Crystal & Case & Method & Remark & Result \\
\hline
surface reaction NH$_{2}$N_ads → NHN_ads + H_ads on single-crystal Ir(111) & - & harmonic transition-state theory on RPBE//rev-vdW-DF2 & - & 200 °C forward rate constant, log10(k/s⁻¹) 5.1; 300 °C forward rate constant, log10(k/s⁻¹) 6.6; 400 °C forward rate constant, log10(k/s⁻¹) 7.6; log10 of the reverse reaction rate per site in s⁻¹ at unit coverages and 300 °C 5.6 \\
dissociation of adsorbed SiI$_{2}$N(CH$_{3}$)$_{2}$ into SiIN(CH$_{3}$)$_{2}$* and I* on Si-terminated Mo$_{3}$Si(110) & - & harmonic transition-state theory on r2SCAN+rVV10//rev-vdW-DF2 & the same calculation in rev-vdW-DF2 missed its lab check on barriers; the saddle has no imaginary mode on a rigid slab & 200 °C forward rate constant, log10(k/s⁻¹) 10.7; 300 °C forward rate constant, log10(k/s⁻¹) 11.0; 400 °C forward rate constant, log10(k/s⁻¹) 11.1; log10 of the reverse reaction rate per site in s⁻¹ at unit coverages and 300 °C 11.4 \\
the reaction Ru(tmm)(CO)3* → Ru(CO)3* + tmm* on Ru(0001) precovered with 7.5 NH per nm² & 1.59 nm² cell, tmm: trimethylenemethane & harmonic transition-state theory on optB88-vdW//rev-vdW-DF2 & the same calculation in rev-vdW-DF2 missed its lab check on clean surfaces' barriers; the barrier may be too high, as the path starts above the reactants' lowest state; DFT didn't follow the whole path; may be too fast, as any rise to the separated fragments isn't counted & 200 °C forward rate constant, log10(k/s⁻¹) -2.2; 300 °C forward rate constant, log10(k/s⁻¹) 0.6; 400 °C forward rate constant, log10(k/s⁻¹) 2.5; log10 of the unblocked reaction probability per gas-surface encounter at 300 °C (no blocking by the layer) 0.0 \\
reaction RhO(MeCp)* → RhO* + (MeCp)* on Rh(211) & - & harmonic transition-state theory on optB88-vdW//rev-vdW-DF2 & the same calculation in rev-vdW-DF2 missed its lab check on barriers & 200 °C forward rate constant, log10(k/s⁻¹) 3.4; 300 °C forward rate constant, log10(k/s⁻¹) 5.0; 400 °C forward rate constant, log10(k/s⁻¹) 6.0; log10 of the reverse reaction rate per site in s⁻¹ at unit coverages and 300 °C 1.0 \\
WO(N(CH$_{3}$)$_{2}$)* → WO* + N(CH$_{3}$)$_{2}$* on the W(110) surface & - & harmonic transition-state theory on r2SCAN+rVV10//rev-vdW-DF2 & the same calculation in rev-vdW-DF2 missed its lab check on barriers & 200 °C forward rate constant, log10(k/s⁻¹) 0.1; 300 °C forward rate constant, log10(k/s⁻¹) 2.4; 400 °C forward rate constant, log10(k/s⁻¹) 4.0; log10 of the reverse reaction rate per site in s⁻¹ at unit coverages and 300 °C 9.4 \\
surface reaction Al(CH$_{3}$CH(CH$_{2}$)CH$_{3}$)2(ads) + TiF$_{4}$(ads) → Al(CH$_{3}$CH(CH$_{2}$)CH$_{3}$)2F(ads) + TiF$_{3}$(ads) on Al-terminated Al$_{3}$Ti(110) & - & harmonic transition-state theory on optB88-vdW//rev-vdW-DF2 & the same calculation in rev-vdW-DF2 missed its lab check on barriers; the barrier may be too low, as DFT didn't follow the whole path & log10 of the forward rate coefficient in s⁻¹ per surface site at 200 °C, for unit coverages of the reactants 1.5; log10 of the forward rate coefficient in s⁻¹ per surface site at 300 °C, for unit coverages of the reactants 3.5; log10 of the forward rate coefficient in s⁻¹ per surface site at 400 °C, for unit coverages of the reactants 5.0; log10 of the reverse reaction rate per site in s⁻¹ at unit coverages and 300 °C 7.9 \\
conversion of adsorbed Ta(CH$_{3}$)$_{3}$Cl$_{2}$ and adsorbed Al(CH$_{3}$)$_{2}$ into adsorbed Ta(CH$_{3}$)$_{3}$Cl and adsorbed Al(CH$_{3}$)$_{2}$Cl on Al-terminated Al$_{3}$Ta(110) & - & harmonic transition-state theory on RPBE//rev-vdW-DF2 & an adsorbed state has a lower form, perhaps behind a barrier; only an estimate, as no saddle converged & log10 of the forward rate coefficient in s⁻¹ per surface site at 200 °C, for unit coverages of the reactants 6.9; log10 of the forward rate coefficient in s⁻¹ per surface site at 300 °C, for unit coverages of the reactants 7.8; log10 of the forward rate coefficient in s⁻¹ per surface site at 400 °C, for unit coverages of the reactants 8.5 \\
scission of surface-bound CH$_{3}$C(CH$_{2}$)N into surface-bound CH$_{3}$CN and CH$_{2}$ on Cu(111) & - & harmonic transition-state theory on rev-vdW-DF2 & this method missed its lab check on barriers & 200 °C forward rate constant, log10(k/s⁻¹) -0.5; 300 °C forward rate constant, log10(k/s⁻¹) 2.0; 400 °C forward rate constant, log10(k/s⁻¹) 3.8; log10 of the reverse reaction rate per site in s⁻¹ at unit coverages and 300 °C 8.1 \\
Langmuir–Hinshelwood step SiF(a) + H(a) → HF(a) + Si(a) on the Si-terminated (011) face of IrSi (cell edges ordered b < a < c) & - & harmonic transition-state theory on optB88-vdW//rev-vdW-DF2 & the same calculation in rev-vdW-DF2 missed its lab check on barriers & log10 of the forward rate coefficient in s⁻¹ per surface site at 200 °C, for unit coverages of the reactants -4.9; log10 of the forward rate coefficient in s⁻¹ per surface site at 300 °C, for unit coverages of the reactants -1.8; log10 of the forward rate coefficient in s⁻¹ per surface site at 400 °C, for unit coverages of the reactants 0.4; log10 of the reverse reaction rate per site in s⁻¹ at unit coverages and 300 °C 9.9 \\
MoCl$_{4}$* → MoCl$_{3}$* + Cl* on Mo(110) already carrying 5.3 × 10¹⁴ H adatoms/cm² & simulation cell of 1.12 nm² in the surface plane & harmonic transition-state theory on RPBE//rev-vdW-DF2 & it may split as it lands; the barrier may be too low, as DFT didn't follow the whole path; may be too fast, as any rise to the separated fragments isn't counted & 200 °C forward rate constant, log10(k/s⁻¹) 9.0; 300 °C forward rate constant, log10(k/s⁻¹) 9.6; 400 °C forward rate constant, log10(k/s⁻¹) 10.0 \\
conversion of adsorbed CH$_{3}$C to adsorbed CH$_{3}$ plus an adsorbed C atom on the (131) surface of C54-type TiSi$_{2}$ (Si/Ti-terminated, a < b < c) & - & harmonic transition-state theory on optB88-vdW//rev-vdW-DF2 & the same calculation in rev-vdW-DF2 missed its lab check on barriers; the surface itself rearranges & 200 °C forward rate constant, log10(k/s⁻¹) -0.1; 300 °C forward rate constant, log10(k/s⁻¹) 2.3; 400 °C forward rate constant, log10(k/s⁻¹) 4.0; log10 of the reverse reaction rate per site in s⁻¹ at unit coverages and 300 °C 5.6 \\
CH$_{2}$C(O)CHC(CH$_{2}$)O* -> CH$_{2}$CCHC(CH$_{2}$)O* + O* on PtSi(011) with Si termination, in the b < a < c setting & - & harmonic transition-state theory on optB88-vdW//rev-vdW-DF2 & the same calculation in rev-vdW-DF2 missed its lab check on barriers; the barrier may be too low, as DFT didn't follow the whole path & 200 °C forward rate constant, log10(k/s⁻¹) -0.4; 300 °C forward rate constant, log10(k/s⁻¹) 2.3; 400 °C forward rate constant, log10(k/s⁻¹) 4.2 \\